Computed values

compound; space group; system; theory; (0/-) charge transition level above the VBM [eV]; (0/-) charge transition level below the CBM [eV]
La(CN2)F; Cmcm; interstitial F; DFT-HSE06; 0.20; 3.75